Calculated properties

PET-OMat-S (machine-learned potential) run on Al2CoNi in P2/m, No. 10 finished: E_form = -0.62 eV atom⁻¹
GGA-PBEsol run on Se8Si3Sn in P-4, No. 81 finished: E_form = -0.37 eV atom⁻¹